At the r²SCAN+rVV10 level, the reaction O-H* + BuCCH → O-(BuCCH·H)* (BuCCH = 1-hexyne) on amorphous SiO₂ with a methylated surface, used as a model of SiOCH, having 2.8 Si-CH₃ and 1.4 OH per square nanometer (supercell area of 1.45 nm²) (remark: one patch of a glass that a learned potential made; the slab may have a lower form) shows a QTAIM charge of the reacting O atom at the transition state of -1.49 e and a QTAIM charge of the reacting H atom at the transition state of 0.40 e.